DFT results

MgPbS2 (I4/mcm, #140)
functional: DFT-r2SCAN
electron effective mass: 0.29 m₀

Au4PF (P-43m, #215)
functional: DFT-PBEsol
electron effective mass: 0.14 m₀